Simulation summary

| crystal | symmetry | case | functional | surface formation energy [J/m²] | experimental value |
|---|---|---|---|---|---|
| ZnTe | F-43m | (100) surface | r2SCAN+rVV10 | 0.57 | ZnTe (F-43m): surface energy = 0.56 J/m² ((110) face, fracture energy, fracture experiments) |
| TlBa2FeO5 | Cmc21 | (112) surface | r2SCAN+U | 0.75 | - |
| Ni7Al | Fm-3m | (111) surface | r2SCAN | 2.07 | - |
| HfIrZn | Pnma | (102) surface | r2SCAN | 1.73 | - |